crystal & system & theory & remark & free-hole optical mass m$_{opt}$ [m_0] & ħω_p [eV] \\
\hline
vanadium-doped 2H-MoS$_{2}$ (P63/mmc) at a doping level of 5.8×10²⁰ atoms/cm³ (3.12% Mo-site substitution) & bulk layered host at its undoped r2SCAN+rVV10 lattice constants, regularly spaced neutral dopants, without spin-orbit effects & TASK on r²SCAN+rVV10 geometries & the same calculation in HSE06 missed its lab check & 0.828 & 0.980 \\
heavily Be-doped InAlP$_{2}$ (P-4m2) with 6.25% substitution on the In sublattice (6.8×10²⁰ cm⁻³) & long-range-ordered alloy, regularly spaced neutral dopants, constrained to the pristine r2SCAN cell, no SO coupling & LAK on r²SCAN geometries & the same calculation in HSE06 missed its lab check & 0.706 & 1.15 \\
AlSb (F-43m) at a substitutional C doping level of 2.7×10²⁰ cm⁻³ (Sb-site dopant fraction x = 1.56%) & ordered doping with neutral centers, lattice parameters constrained to undoped r2SCAN+rVV10 values, excluding spin-orbit coupling & TASK on r²SCAN geometries & the same calculation in HSE06 missed its lab check & 0.404 & 0.956 \\